Simulation summary

Compound & System & Theory & Distance of its centre of mass from the sheet's mid-plane [Å] & Lateral distance of its centre of mass from the defect's centre [Å] & Acute angle between the molecule's axis and the sheet's normal [degrees] & Bader charge of the molecule [e] & Shortest distance from the molecule's N to the sheet's N [Å] & N-N bond length in the molecule [Å] \\
\hline
lone N$_{2}$ molecule on substrate-free graphene with a C6 ring vacancy whose 6 perimeter carbon sites are occupied by nitrogen & at the transition state for passing through & r²SCAN+rVV10 & 0.01 & 0.00 & 0 & -0.02 & 2.90 & 1.095 \\